DFT results

Within PET-OMat-S (machine-learned potential), tetragonal Cu$_{2}$CoHfSe$_{4}$ in I$\bar{4}$2m is found to have a lowest optical phonon at the zone centre (negative if imaginary) of 50.10 cm⁻¹.